Simulation summary

crystal & functional & remark & energy of substitutional Ag relative to the lowest-energy Ag configuration there [eV] & energy of the Ag–vacancy complex on Ru sites above the most stable Ag configuration there [eV] \\
\hline
Ag diffusion in bulk hcp Ru & DFT-r2SCAN & this method missed its lab check & 0.00 & 2.43 \\